DFT results

Calculations on NiAl (CsCl prototype) with Al replaced by Co at the Σ5 [001](210) STGB (solute coverage of 2.73 nm⁻²) with PBEsol (remark: the functionals differ on the solute's moment) yield a Co impurity moment of 0.98 μ_B.